Simulation summary

a Si dangling bond (backed by two Si and one O) near the interface of SiO2 on Si0.75Ge0.25(001) strained to Si, 0.7 Å into the Si0.75Ge0.25 from interface 2, total charge 0, reaction: Si-H + H′2 → Si-H′ + HH′ by HISS (remark: one path at one site in one model; the same calculation in HSE06 missed its lab check) -> forward barrier height 1.66 eV
trivalent silicon defect bonded to three carbon atoms near the interface of SiO2 on the polar faces of 4H-SiC, 0.8 Å into the 4H-SiC from interface 1, the Si face, (0001), of 4H-SiC against SiO2, total charge +1, reaction: Si-H + H in a bond of the channel → bare Si + H2 by HISS (remark: one path at one site in one model; the H2 is bound to the site; an end point may not be fully relaxed; the same calculation in HSE06 missed its lab check) -> forward barrier height 0.65 eV, reverse activation energy 0.98 eV, energy change of the reaction (products minus reactants) -0.33 eV
Si(110) surface covered with SiO2, Si dangling bond (backed by three Si, a centre of the Pb family) near the interface, 0.9 Å into the Si from interface 1, total charge 0, reaction: Si• + HF → Si-F + H by LC-ωPBE (remark: one path at one site in one model; the released atom ends up bonded, not free; not checked against measurements) -> forward barrier height 1.21 eV, reverse activation energy 1.29 eV, energy change of the reaction (products minus reactants) -0.08 eV